Crystal, Space group, Case, Theory, Result
WO₂, -, "freestanding sheet, two layers, turned 180°, O over W", PBE0@PBE, E_vac − E_VBM 6.96 eV
Sc₂AlGaN₄, P3m1, 2 + 2 superlattice, PET-OMAD-S (machine-learned potential), ΔHf -1.34 eV atom⁻¹